Relaxed structures from a DFT study of NiCp(NO) adsorbed on Si-terminated NiSi2(111) precovered with 5.2 I per nm²

They can include metastable forms and reference structures, such as a clean host or a free molecule. Learned potentials proposed many of the starting structures, and made any amorphous part.

A slab (C5H5I6NNi37OSi72), relaxed in rev-vdW-DF2 with the first 54 atoms held:
127
Lattice="11.5344 0 0 -5.7672 9.9891 0 0 0 30" pbc="T T F"
Si 0 2.22 6
Si 3.845 2.22 6
Si 7.69 2.22 6
Si -1.922 5.55 6
Si 1.922 5.55 6
Si 5.767 5.55 6
Si -3.845 8.879 6
Si 0 8.879 6
Si 3.845 8.879 6
Ni 1.922 1.11 6.785
Ni 5.767 1.11 6.785
Ni 9.612 1.11 6.785
Ni 0 4.44 6.785
Ni 3.845 4.44 6.785
Ni 7.69 4.44 6.785
Ni -1.922 7.769 6.785
Ni 1.922 7.769 6.785
Ni 5.767 7.769 6.785
Si 0 0 7.57
Si 3.845 0 7.57
Si 7.69 0 7.57
Si -1.922 3.33 7.57
Si 1.922 3.33 7.57
Si 5.767 3.33 7.57
Si -3.845 6.659 7.57
Si 0 6.659 7.57
Si 3.845 6.659 7.57
Si 1.922 1.11 9.139
Si 5.767 1.11 9.139
Si 9.612 1.11 9.139
Si 0 4.44 9.139
Si 3.845 4.44 9.139
Si 7.69 4.44 9.139
Si -1.922 7.769 9.139
Si 1.922 7.769 9.139
Si 5.767 7.769 9.139
Ni 0 0 9.924
Ni 3.845 0 9.924
Ni 7.69 0 9.924
Ni -1.922 3.33 9.924
Ni 1.922 3.33 9.924
Ni 5.767 3.33 9.924
Ni -3.845 6.659 9.924
Ni 0 6.659 9.924
Ni 3.845 6.659 9.924
Si 0 2.22 10.709
Si 3.845 2.22 10.709
Si 7.69 2.22 10.709
Si -1.922 5.55 10.709
Si 1.922 5.55 10.709
Si 5.767 5.55 10.709
Si -3.845 8.879 10.709
Si 0 8.879 10.709
Si 3.845 8.879 10.709
Si -1.892 3.309 12.286
Si 1.972 3.317 12.289
Si 5.799 3.283 12.295
Si 7.688 6.639 12.28
Si 0.034 6.652 12.289
Si 3.876 6.659 12.3
Si -5.748 9.98 12.289
Si -1.905 9.956 12.293
Si 1.953 9.961 12.313
Ni 0.045 2.218 13.014
Ni 3.878 2.175 13.047
Ni -1.904 5.547 13.012
Ni 1.965 5.541 13.037
Ni 5.771 5.502 13.033
Ni -3.847 8.851 13.02
Ni 7.741 2.188 13.058
Ni 0.012 8.859 13.056
Ni 3.894 8.876 13.088
Si 1.943 1.079 13.82
Si 0.027 4.437 13.776
Si 7.711 4.418 13.777
Si 1.951 7.763 13.831
Si 5.808 1.09 13.855
Si 9.673 1.11 13.897
Si 3.861 4.395 13.858
Si 5.794 7.712 13.879
Si -1.918 7.767 13.854
Si 0.103 2.239 15.426
Si -1.882 5.542 15.374
Si -3.856 8.852 15.438
Si 3.912 2.146 15.494
Si 7.762 2.158 15.519
Si 5.779 5.428 15.454
Si 1.996 5.549 15.482
Si 0.01 8.837 15.525
Si 3.944 8.86 15.564
Ni 7.726 4.368 16.013
Ni 0.058 4.483 16.021
Ni 1.964 1.066 16.072
Ni 5.84 1.07 16.128
Ni 3.852 4.344 16.136
Ni -1.949 7.725 16.137
Ni 1.973 7.778 16.081
Ni 9.756 1.126 16.177
Ni 5.836 7.611 16.164
Si 1.911 3.274 16.948
Si -1.818 3.407 16.91
Si 3.859 6.582 16.93
Si 0.032 6.661 16.954
Si -5.66 9.915 17.013
Si -1.905 9.966 16.957
Si 2.014 9.976 16.956
Si 5.761 3.285 17.121
Si -3.743 6.576 17.069
N 7.927 4.939 17.897
O -2.279 4.385 18.266
Ni 6.708 4.144 19.03
I 1.03 3.145 19.317
I 3.333 6.413 19.335
I 8.077 0.12 19.417
I 4.027 0.566 19.383
I -0.417 6.89 19.417
I 6.203 9.204 19.42
H 6.184 1.886 20.706
H 4.402 3.905 20.665
C 5.481 4.02 20.727
C 6.432 2.94 20.753
H 8.671 2.94 20.829
C 7.734 3.489 20.846
C 7.595 4.906 20.846
C 6.208 5.239 20.82
H -3.118 5.621 20.82
H 5.802 6.245 20.82

A slab (C5H5I6NNi37OSi72, net moment 0.7 μB), relaxed in rev-vdW-DF2 with the first 54 atoms held:
127
Lattice="11.5344 0 0 -5.7672 9.9891 0 0 0 30" pbc="T T F"
Si 0 2.22 6
Si 3.845 2.22 6
Si 7.69 2.22 6
Si -1.922 5.55 6
Si 1.922 5.55 6
Si 5.767 5.55 6
Si -3.845 8.879 6
Si 0 8.879 6
Si 3.845 8.879 6
Ni 1.922 1.11 6.785
Ni 5.767 1.11 6.785
Ni 9.612 1.11 6.785
Ni 0 4.44 6.785
Ni 3.845 4.44 6.785
Ni 7.69 4.44 6.785
Ni -1.922 7.769 6.785
Ni 1.922 7.769 6.785
Ni 5.767 7.769 6.785
Si 0 0 7.57
Si 3.845 0 7.57
Si 7.69 0 7.57
Si -1.922 3.33 7.57
Si 1.922 3.33 7.57
Si 5.767 3.33 7.57
Si -3.845 6.659 7.57
Si 0 6.659 7.57
Si 3.845 6.659 7.57
Si 1.922 1.11 9.139
Si 5.767 1.11 9.139
Si 9.612 1.11 9.139
Si 0 4.44 9.139
Si 3.845 4.44 9.139
Si 7.69 4.44 9.139
Si -1.922 7.769 9.139
Si 1.922 7.769 9.139
Si 5.767 7.769 9.139
Ni 0 0 9.924
Ni 3.845 0 9.924
Ni 7.69 0 9.924
Ni -1.922 3.33 9.924
Ni 1.922 3.33 9.924
Ni 5.767 3.33 9.924
Ni -3.845 6.659 9.924
Ni 0 6.659 9.924
Ni 3.845 6.659 9.924
Si 0 2.22 10.709
Si 3.845 2.22 10.709
Si 7.69 2.22 10.709
Si -1.922 5.55 10.709
Si 1.922 5.55 10.709
Si 5.767 5.55 10.709
Si -3.845 8.879 10.709
Si 0 8.879 10.709
Si 3.845 8.879 10.709
Si 1.953 3.323 12.286
Si 5.803 3.308 12.269
Si 9.616 3.313 12.293
Si -3.82 6.633 12.268
Si 0.037 6.643 12.313
Si 3.892 6.643 12.286
Si -1.894 9.962 12.267
Si 1.947 9.972 12.294
Si 5.77 9.977 12.278
Ni 0.011 2.211 13.032
Ni 3.882 2.19 13.011
Ni -3.845 8.857 13.014
Ni 7.704 2.2 13.07
Ni -1.917 5.526 13.073
Ni 1.994 5.534 13.056
Ni 5.819 5.516 13.056
Ni 0.027 8.877 13.081
Ni 3.874 8.856 13.058
Si 1.954 1.096 13.763
Si 0.042 4.439 13.811
Si -1.914 7.767 13.802
Si 5.806 1.103 13.934
Si 9.616 1.092 13.861
Si 3.911 4.406 13.865
Si 5.788 7.718 13.853
Si 1.953 7.759 13.882
Si 7.716 4.4 13.952
Si 3.886 2.168 15.35
Si 0.007 2.209 15.434
Si -3.862 8.864 15.376
Si 7.69 2.196 15.541
Si 5.834 5.465 15.463
Si -1.868 5.554 15.493
Si 2.035 5.55 15.478
Si 3.886 8.848 15.501
Si 0.037 8.887 15.513
Ni 1.94 1.097 16.013
Ni 9.662 1.079 16.125
Ni 3.893 4.348 16.132
Ni 0.08 4.473 16.062
Ni 5.781 7.707 16.126
Ni -1.92 7.798 16.059
Ni 1.969 7.758 16.169
Ni 5.76 1.109 16.292
Ni 7.829 4.413 16.273
Si 1.902 3.289 16.788
Si -3.796 6.734 16.863
Si 0.03 6.671 16.939
Si -5.7 9.95 16.936
Si -1.985 9.969 16.891
Si -1.727 3.274 16.979
Si 3.889 6.613 17.028
Si 1.984 9.971 17.003
N 3.917 3.696 18.047
Si 5.088 2.296 18.148
O 2.526 3.25 18.364
I 6.907 4.184 18.68
Ni 4.278 5.355 18.956
I -0.758 7.175 19.317
I -1.012 3.248 19.411
I -5.039 9.707 19.378
I 7.997 0.118 19.496
H 4.149 8.036 19.793
H 1.874 6.542 19.89
C 2.859 6.233 20.23
C 4.067 7.019 20.161
I 4.433 1.309 20.37
C 3.194 4.996 20.832
C 5.114 6.275 20.781
H 6.147 6.602 20.871
H 2.527 4.145 20.95
C 4.584 5.023 21.177
H 5.133 4.207 21.64

A slab (C5H5I6NNi37OSi72), relaxed in rev-vdW-DF2 with the first 54 atoms held:
127
Lattice="11.5344 0 0 -5.7672 9.9891 0 0 0 30" pbc="T T F"
Si 0 2.22 6
Si 3.845 2.22 6
Si 7.69 2.22 6
Si -1.922 5.55 6
Si 1.922 5.55 6
Si 5.767 5.55 6
Si -3.845 8.879 6
Si 0 8.879 6
Si 3.845 8.879 6
Ni 1.922 1.11 6.785
Ni 5.767 1.11 6.785
Ni 9.612 1.11 6.785
Ni 0 4.44 6.785
Ni 3.845 4.44 6.785
Ni 7.69 4.44 6.785
Ni -1.922 7.769 6.785
Ni 1.922 7.769 6.785
Ni 5.767 7.769 6.785
Si 0 0 7.57
Si 3.845 0 7.57
Si 7.69 0 7.57
Si -1.922 3.33 7.57
Si 1.922 3.33 7.57
Si 5.767 3.33 7.57
Si -3.845 6.659 7.57
Si 0 6.659 7.57
Si 3.845 6.659 7.57
Si 1.922 1.11 9.139
Si 5.767 1.11 9.139
Si 9.612 1.11 9.139
Si 0 4.44 9.139
Si 3.845 4.44 9.139
Si 7.69 4.44 9.139
Si -1.922 7.769 9.139
Si 1.922 7.769 9.139
Si 5.767 7.769 9.139
Ni 0 0 9.924
Ni 3.845 0 9.924
Ni 7.69 0 9.924
Ni -1.922 3.33 9.924
Ni 1.922 3.33 9.924
Ni 5.767 3.33 9.924
Ni -3.845 6.659 9.924
Ni 0 6.659 9.924
Ni 3.845 6.659 9.924
Si 0 2.22 10.709
Si 3.845 2.22 10.709
Si 7.69 2.22 10.709
Si -1.922 5.55 10.709
Si 1.922 5.55 10.709
Si 5.767 5.55 10.709
Si -3.845 8.879 10.709
Si 0 8.879 10.709
Si 3.845 8.879 10.709
Si 1.943 3.308 12.291
Si 5.782 3.323 12.294
Si 9.626 3.281 12.29
Si -3.809 6.645 12.276
Si 0.038 6.646 12.291
Si 3.871 6.661 12.297
Si -5.729 9.952 12.291
Si -1.877 9.981 12.291
Si 1.959 9.966 12.315
Ni 0.02 2.172 13.023
Ni 3.865 2.213 13.043
Ni -1.884 5.509 13.009
Ni 1.959 5.528 13.031
Ni 5.795 5.563 13.03
Ni -3.788 8.857 13.018
Ni 7.687 2.195 13.062
Ni 0.03 8.861 13.053
Ni 3.902 8.868 13.095
Si 1.951 1.081 13.822
Si 0.044 4.4 13.796
Si 3.888 4.433 13.829
Si 7.704 4.427 13.774
Si -1.883 7.732 13.835
Si 1.956 7.753 13.83
Si 5.766 1.084 13.886
Si 9.62 1.108 13.87
Si 5.834 7.763 13.909
Si -1.836 5.468 15.367
Si 5.822 5.545 15.449
Si -3.727 8.85 15.423
Si 0.043 2.128 15.454
Si 3.866 2.236 15.489
Si 7.64 2.177 15.533
Si 1.982 5.531 15.483
Si 0.031 8.838 15.525
Si 3.946 8.855 15.566
Ni 0.101 4.353 16.047
Ni 7.706 4.396 16.008
Ni 1.971 1.063 16.074
Ni 9.601 1.115 16.143
Ni 3.916 4.458 16.093
Ni -1.85 7.628 16.113
Ni 1.985 7.747 16.079
Ni 5.712 1.073 16.172
Ni 5.923 7.735 16.207
Si 1.995 3.28 16.92
Si -1.851 3.404 16.885
Si 3.911 6.655 16.941
Si 1.916 9.951 16.942
Si 0.067 0.004 17.003
Si 0.086 6.564 16.964
Si -1.946 9.891 16.999
Si 5.757 3.3 17.127
Si -3.705 6.603 17.076
N 7.908 4.963 17.901
O -2.301 4.384 18.242
Ni 6.703 4.154 19.046
I 11.108 0.718 19.375
I 2.502 3.182 19.357
I 0.059 6.254 19.442
I 4.005 6.969 19.393
I -2.489 9.302 19.406
I 1.491 9.844 19.379
H 5.584 2.047 20.545
H 8.304 2.289 20.565
C 6.154 2.965 20.665
C 7.58 3.085 20.707
H -2.654 4.893 20.816
C 5.594 4.271 20.871
H 4.537 4.504 20.912
C 7.883 4.459 20.858
C 6.66 5.194 20.974
H 6.575 6.272 21.085

A slab (C5H5I6NNi37OSi72, net moment 0.2 μB), relaxed in rev-vdW-DF2 with the first 54 atoms held:
127
Lattice="11.5344 0 0 -5.7672 9.9891 0 0 0 30" pbc="T T F"
Si 0 2.22 6
Si 3.845 2.22 6
Si 7.69 2.22 6
Si -1.922 5.55 6
Si 1.922 5.55 6
Si 5.767 5.55 6
Si -3.845 8.879 6
Si 0 8.879 6
Si 3.845 8.879 6
Ni 1.922 1.11 6.785
Ni 5.767 1.11 6.785
Ni 9.612 1.11 6.785
Ni 0 4.44 6.785
Ni 3.845 4.44 6.785
Ni 7.69 4.44 6.785
Ni -1.922 7.769 6.785
Ni 1.922 7.769 6.785
Ni 5.767 7.769 6.785
Si 0 0 7.57
Si 3.845 0 7.57
Si 7.69 0 7.57
Si -1.922 3.33 7.57
Si 1.922 3.33 7.57
Si 5.767 3.33 7.57
Si -3.845 6.659 7.57
Si 0 6.659 7.57
Si 3.845 6.659 7.57
Si 1.922 1.11 9.139
Si 5.767 1.11 9.139
Si 9.612 1.11 9.139
Si 0 4.44 9.139
Si 3.845 4.44 9.139
Si 7.69 4.44 9.139
Si -1.922 7.769 9.139
Si 1.922 7.769 9.139
Si 5.767 7.769 9.139
Ni 0 0 9.924
Ni 3.845 0 9.924
Ni 7.69 0 9.924
Ni -1.922 3.33 9.924
Ni 1.922 3.33 9.924
Ni 5.767 3.33 9.924
Ni -3.845 6.659 9.924
Ni 0 6.659 9.924
Ni 3.845 6.659 9.924
Si 0 2.22 10.709
Si 3.845 2.22 10.709
Si 7.69 2.22 10.709
Si -1.922 5.55 10.709
Si 1.922 5.55 10.709
Si 5.767 5.55 10.709
Si -3.845 8.879 10.709
Si 0 8.879 10.709
Si 3.845 8.879 10.709
Si 1.948 3.3 12.289
Si 5.784 3.32 12.289
Si 9.633 3.284 12.293
Si -3.812 6.646 12.278
Si 0.032 6.645 12.295
Si 3.86 6.669 12.294
Si -5.726 9.956 12.292
Si -1.866 9.971 12.288
Si 1.958 9.977 12.314
Ni 0.027 2.173 13.027
Ni 3.875 2.195 13.035
Ni -1.895 5.509 13.024
Ni 1.952 5.524 13.024
Ni 5.783 5.564 13.022
Ni -3.781 8.857 13.018
Ni 7.693 2.209 13.064
Ni 0.045 8.857 13.072
Ni 3.894 8.88 13.089
Si 1.958 1.081 13.834
Si 0.038 4.398 13.807
Si 3.879 4.415 13.809
Si 7.691 4.43 13.799
Si -1.876 7.735 13.845
Si 5.783 1.083 13.911
Si 9.623 1.115 13.896
Si 1.968 7.743 13.861
Si 5.83 7.773 13.875
Si -1.869 5.476 15.385
Si 5.782 5.569 15.408
Si -3.724 8.859 15.428
Si 0.055 2.135 15.468
Si 3.883 2.2 15.467
Si 7.663 2.2 15.528
Si 1.957 5.509 15.46
Si 0.06 8.829 15.548
Si 3.936 8.888 15.558
Ni 7.64 4.42 16.048
Ni 1.988 1.059 16.093
Ni 0.065 4.357 16.066
Ni 3.896 4.428 16.067
Ni -1.84 7.643 16.125
Ni 2.014 7.722 16.126
Ni 5.764 1.065 16.215
Ni 9.611 1.144 16.18
Ni 5.911 7.758 16.16
Si 1.988 3.276 16.925
Si -1.889 3.434 16.92
Si 3.932 6.618 16.889
Si 0.067 0.007 17.014
Si -3.719 6.636 17.036
Si 0.087 6.556 16.983
Si -1.914 9.9 17.014
Si 1.949 9.946 16.994
Si 5.729 3.299 17.073
N 7.819 5.012 17.939
O -2.416 4.427 18.267
Ni 6.48 4.363 19.163
I 2.437 3.163 19.383
I 4.755 6.387 19.358
I -0.241 0.417 19.478
I 0.056 6.161 19.467
I -2.227 9.371 19.463
I 1.848 9.462 19.452
H 8.282 2.296 19.669
H 5.622 1.789 19.991
C 7.561 2.928 20.178
C 6.166 2.659 20.351
C 7.867 4.159 20.863
H 8.839 4.647 20.862
C 5.622 3.74 21.094
H 4.575 3.861 21.358
C 6.685 4.644 21.441
H 6.576 5.57 22.002

A slab (C5H5I6NNi37OSi72), relaxed in rev-vdW-DF2 with the first 54 atoms held:
127
Lattice="11.5344 0 0 -5.7672 9.9891 0 0 0 30" pbc="T T F"
Si 0 2.22 6
Si 3.845 2.22 6
Si 7.69 2.22 6
Si -1.922 5.55 6
Si 1.922 5.55 6
Si 5.767 5.55 6
Si -3.845 8.879 6
Si 0 8.879 6
Si 3.845 8.879 6
Ni 1.922 1.11 6.785
Ni 5.767 1.11 6.785
Ni 9.612 1.11 6.785
Ni 0 4.44 6.785
Ni 3.845 4.44 6.785
Ni 7.69 4.44 6.785
Ni -1.922 7.769 6.785
Ni 1.922 7.769 6.785
Ni 5.767 7.769 6.785
Si 0 0 7.57
Si 3.845 0 7.57
Si 7.69 0 7.57
Si -1.922 3.33 7.57
Si 1.922 3.33 7.57
Si 5.767 3.33 7.57
Si -3.845 6.659 7.57
Si 0 6.659 7.57
Si 3.845 6.659 7.57
Si 1.922 1.11 9.139
Si 5.767 1.11 9.139
Si 9.612 1.11 9.139
Si 0 4.44 9.139
Si 3.845 4.44 9.139
Si 7.69 4.44 9.139
Si -1.922 7.769 9.139
Si 1.922 7.769 9.139
Si 5.767 7.769 9.139
Ni 0 0 9.924
Ni 3.845 0 9.924
Ni 7.69 0 9.924
Ni -1.922 3.33 9.924
Ni 1.922 3.33 9.924
Ni 5.767 3.33 9.924
Ni -3.845 6.659 9.924
Ni 0 6.659 9.924
Ni 3.845 6.659 9.924
Si 0 2.22 10.709
Si 3.845 2.22 10.709
Si 7.69 2.22 10.709
Si -1.922 5.55 10.709
Si 1.922 5.55 10.709
Si 5.767 5.55 10.709
Si -3.845 8.879 10.709
Si 0 8.879 10.709
Si 3.845 8.879 10.709
Si -1.887 3.305 12.3
Si 1.94 3.313 12.298
Si 5.79 3.306 12.301
Si -3.806 6.624 12.288
Si 3.874 6.63 12.295
Si 0.043 6.656 12.297
Si -5.741 9.962 12.287
Si -1.896 9.981 12.289
Si 1.955 9.988 12.29
Ni 3.856 2.204 13.044
Ni -1.864 5.523 13.021
Ni 1.953 5.531 13.05
Ni 5.803 5.523 13.034
Ni -3.812 8.845 13.026
Ni 0.037 8.893 13.031
Ni 3.868 8.852 13.017
Ni 0.029 2.18 13.056
Ni 7.724 2.212 13.058
Si 1.954 1.075 13.833
Si 9.636 1.078 13.848
Si 3.878 4.423 13.84
Si 7.738 4.435 13.844
Si -1.875 7.748 13.79
Si 1.942 7.759 13.828
Si 5.792 7.751 13.816
Si 5.786 1.12 13.857
Si 0.041 4.407 13.852
Si -3.769 8.823 15.424
Si 3.87 8.832 15.439
Si 0.025 2.168 15.507
Si 3.829 2.207 15.498
Si 7.714 2.22 15.523
Si -1.822 5.52 15.461
Si 1.966 5.517 15.528
Si 5.823 5.52 15.477
Si 0.057 8.915 15.471
Ni -1.818 7.739 16.032
Ni 1.928 1.039 16.101
Ni 9.617 1.057 16.115
Ni 5.765 1.15 16.127
Ni 0.074 4.371 16.123
Ni 3.896 4.435 16.097
Ni 7.78 4.458 16.108
Ni 5.812 7.745 16.073
Ni 1.95 7.755 16.083
Si 0.055 6.629 16.942
Si -3.766 6.685 16.91
Si 3.884 6.66 16.948
Si -1.898 9.922 16.949
Si 5.778 9.937 16.901
Si -1.874 3.298 16.956
Si 1.981 3.277 17.041
Si 5.833 3.38 16.979
Si 1.916 9.968 16.982
Ni 2.165 0.173 18.534
N 0.33 0.192 18.743
H 4.283 1.74 18.829
C 2.478 3.122 18.949
H 3.152 3.999 19.045
C 3.253 1.844 19.167
I 7.164 0.116 19.434
I 9.684 3.089 19.426
I 6.037 3.935 19.438
I 0 6.518 19.431
I 3.852 7.037 19.414
I -3.625 7.698 19.358
O 11.128 0.061 19.694
C 1.501 3.119 20.073
H 0.798 3.926 20.241
C 2.753 1.21 20.32
H 3.284 0.439 20.881
C 1.674 2.023 20.857
H 1.102 1.78 21.752

A slab (C5H5I6NNi37OSi72), relaxed in rev-vdW-DF2 with the first 54 atoms held:
127
Lattice="11.5344 0 0 -5.7672 9.9891 0 0 0 30" pbc="T T F"
Si 0 2.22 6
Si 3.845 2.22 6
Si 7.69 2.22 6
Si -1.922 5.55 6
Si 1.922 5.55 6
Si 5.767 5.55 6
Si -3.845 8.879 6
Si 0 8.879 6
Si 3.845 8.879 6
Ni 1.922 1.11 6.785
Ni 5.767 1.11 6.785
Ni 9.612 1.11 6.785
Ni 0 4.44 6.785
Ni 3.845 4.44 6.785
Ni 7.69 4.44 6.785
Ni -1.922 7.769 6.785
Ni 1.922 7.769 6.785
Ni 5.767 7.769 6.785
Si 0 0 7.57
Si 3.845 0 7.57
Si 7.69 0 7.57
Si -1.922 3.33 7.57
Si 1.922 3.33 7.57
Si 5.767 3.33 7.57
Si -3.845 6.659 7.57
Si 0 6.659 7.57
Si 3.845 6.659 7.57
Si 1.922 1.11 9.139
Si 5.767 1.11 9.139
Si 9.612 1.11 9.139
Si 0 4.44 9.139
Si 3.845 4.44 9.139
Si 7.69 4.44 9.139
Si -1.922 7.769 9.139
Si 1.922 7.769 9.139
Si 5.767 7.769 9.139
Ni 0 0 9.924
Ni 3.845 0 9.924
Ni 7.69 0 9.924
Ni -1.922 3.33 9.924
Ni 1.922 3.33 9.924
Ni 5.767 3.33 9.924
Ni -3.845 6.659 9.924
Ni 0 6.659 9.924
Ni 3.845 6.659 9.924
Si 0 2.22 10.709
Si 3.845 2.22 10.709
Si 7.69 2.22 10.709
Si -1.922 5.55 10.709
Si 1.922 5.55 10.709
Si 5.767 5.55 10.709
Si -3.845 8.879 10.709
Si 0 8.879 10.709
Si 3.845 8.879 10.709
Si -1.899 3.303 12.289
Si 1.952 3.315 12.297
Si 5.789 3.323 12.29
Si -3.802 6.645 12.29
Si 0.037 6.631 12.282
Si 3.879 6.66 12.283
Si -5.739 9.976 12.297
Si -1.897 9.974 12.298
Si 1.932 9.971 12.283
Ni 0.026 2.204 13.045
Ni 3.876 2.21 13.047
Ni 7.702 2.201 13.034
Ni -1.882 5.517 13.038
Ni 1.977 5.539 13.047
Ni 5.805 5.548 13.034
Ni 0.018 8.84 13.047
Ni -3.812 8.86 13.047
Ni 3.86 8.883 13.046
Si 5.787 1.075 13.833
Si 0.051 4.425 13.833
Si 7.72 4.422 13.825
Si 5.786 7.769 13.828
Si 1.951 1.094 13.851
Si 9.635 1.11 13.857
Si 3.893 4.424 13.863
Si -1.902 7.735 13.863
Si 1.953 7.754 13.873
Si 0.04 2.191 15.511
Si 3.889 2.202 15.511
Si 7.68 2.192 15.46
Si -1.845 5.48 15.463
Si 2.014 5.529 15.463
Si 5.841 5.572 15.458
Si 0.024 8.808 15.462
Si -3.787 8.852 15.511
Si 3.868 8.894 15.46
Ni 5.777 1.031 16.094
Ni 1.968 1.086 16.116
Ni 9.616 1.132 16.131
Ni 0.11 4.41 16.095
Ni 3.955 4.428 16.14
Ni 7.737 4.412 16.076
Ni -1.893 7.682 16.14
Ni 5.793 7.801 16.086
Ni 1.972 7.744 16.171
Si 0.042 6.613 16.932
Si 3.923 6.645 16.906
Si 1.957 9.982 16.906
Si 0.024 0.011 16.979
Si 2.014 3.304 16.98
Si 5.853 3.275 16.97
Si -1.871 3.351 16.968
Si 7.692 6.612 16.97
Si -1.902 9.926 16.979
H 2.472 6.773 19.343
I 11.191 0.118 19.439
I 6.202 2.735 19.392
I -1.606 3.934 19.379
I 7.03 6.561 19.381
I -1.885 9.572 19.448
I 2.259 3.499 19.457
H 1.298 9.21 19.575
C 2.506 7.421 20.214
C 1.888 8.704 20.335
C 3.125 7.108 21.463
H 3.662 6.191 21.694
Ni 1.048 7.366 21.707
C 2.123 9.183 21.659
H 7.53 0.134 22.07
N -0.329 6.64 22.127
O -1.337 6.097 22.375
C 2.886 8.196 22.356
H 3.208 8.254 23.392
